Calculated properties

We ran HSE06 ΔSCF on r2SCAN+rVV10 geometries on a C atom (in C8H17CoN2; bonded to H, N and 2 C; one of 2 alike) of the adsorbed product of the step O-H* + Co(iPr-amd)2 → O-Co(iPr-amd)* + HiPr-amd (iPr-amd = N,N'-diisopropylacetamidinato) on α-cristobalite SiO2(101) with 4.9 single silanols per nm² (coverage 0.61 per nm²) (remark: not checked against measurements; the product may have lower forms) and found that its core-level C 1s binding-energy shift (relative to C bonded to 4 H in gaseous CH4) is 0.26 eV. We ran optB86b-vdW on r2SCAN geometries on Mn solute in cubic hafnium carbide (HfC) (Fm-3m) (rich limits from the elemental reference phases or the onset of spontaneous vacancy formation, neglecting secondary compound phases) (remark: the same calculation in r2SCAN missed its lab check) and found that its equilibrium activation energy of diffusion by C vacancies, from its most stable site (Hf-rich) is 4.18 eV and its equilibrium activation energy of diffusion by C vacancies, from its most stable site (C-rich) is 8.43 eV. When the complex formed by a substitutional nitrogen atom and a substitutional silicon atom (NGe–SiGe) in diamond-cubic germanium (Fd-3m) (most stable configuration of each charge state) is calculated with HSE06 hybrid DFT, the lowest principal value of the elastic dipole (positive if it expands the crystal) (charge -1, Fermi level at the valence band top) is -18.2 eV, the middle principal value of the elastic dipole (positive if it expands the crystal) (charge -1, Fermi level at the valence band top) is -17.6 eV and the highest principal value of the elastic dipole (positive if it expands the crystal) (charge -1, Fermi level at the valence band top) is 2.4 eV. We ran G0W0@ωB97X-D3(BJ)//ωB97X-D3(BJ) on gaseous MoH2F2 (name: difluorodihydridomolybdenum) (remark: not checked against measurements; a ground state's spin is unsure) and found that its binding energy of occupied level 1 (counted from the highest, with levels of like energy grouped) is 9.5 eV, its binding energy of occupied level 2 (counted from the highest, with levels of like energy grouped) is 10.2 eV, its binding energy of occupied level 3 (counted from the highest, with levels of like energy grouped) is 12.4 eV, its binding energy of occupied level 4 (counted from the highest, with levels of like energy grouped) is 12.4 eV, its binding energy of occupied level 5 (counted from the highest, with levels of like energy grouped) is 12.7 eV and its binding energy of occupied level 6 (counted from the highest, with levels of like energy grouped) is 12.7 eV.